Simulation summary

With r2SCAN shifted to the HSE06 gap, we obtain for Ba₂Cu₃HoO₆ [P4/mmm, #123] (remark: 4f levels left out) a computed offset of the absorption onset above the band gap of 0.66 eV, a photon energy hν at the 10 per micron onset of direct absorption of 3.71 eV, a direct absorption coefficient at 589 nm of 0.00 per μm and a limiting efficiency of a 0.5-micrometre-thick solar cell based on the direct absorption spectrum of 2.6 %.
With r2SCAN, we obtain for GeTaV [P4/nmm, #129] a magnetic moment per atom of 0.00 Bohr magnetons per atom.
Calculations on AgCdGaTe3 [Cm] with r2SCAN+rVV10 yield a second-order elastic constant C11 of 75.6 GPa, a second-order elastic constant C12 of 30.1 GPa, a second-order elastic constant C13 of 35.9 GPa, a second-order elastic constant C22 of 67.0 GPa, a second-order elastic constant C23 of 36.7 GPa and a second-order elastic constant C33 of 67.7 GPa.
With r2SCAN, we obtain for Au₃In₅Yb₂ [Cmc2₁, #36] an electronic DOS at the Fermi energy of 0.62 per eV per atom.
Calculations on AgAl₁₁O₁₇ [Cmcm, #63] with r2SCAN yield an effective hole mass parallel to a of 4.2 mₑ and a c-axis hole mass mh,c of 24 mₑ.
With r2SCAN+rVV10, we obtain for CdAlAsSe [R3m] an electron density-of-states effective mass of 0.12 mₑ, a CB effective density of states at 300 K of 1.1e+18 cm^-3, a spacing of the two lowest CBs of 1.11 eV, an effective mass (holes) of 0.54 mₑ, a hole DOS effective mass of 1.4 mₑ and an effective density of states in the valence band at 300 K of 4e+19 cm^-3.
With r2SCAN, we obtain for Dy₂O₃ [R3̄c, #167] a shear modulus G of 67.4 GPa, an elastic modulus of 176 GPa, a Poisson's ratio ν of 0.31, a density ρ of 8.55 g/cm³, a bulk modulus of elasticity of 148 GPa and a universal anisotropy index A^U of 0.21. In the lab, Dy2O3 (Ia-3) shows a Young's modulus of 170.5 GPa (ceramic, pore-free), a density of 8300 kg/m³, or 8.3 g/cm³ and a bulk modulus of 150 GPa (293 K). In the lab, Dy2O3 (Mn2O3 type, Ia-3) shows a shear modulus of 64.4 GPa (polycrystal, 298 K, resonance) and a Poisson's ratio of 0.313 (polycrystal, 298 K, resonance).
With r2SCAN, we obtain for PPdY [P6₃/mmc, #194] a L* (CIELAB colour) of 74, an a* value of -5, a b* coordinate in CIELAB colour space of 7 and a CIELAB chroma C* of 9.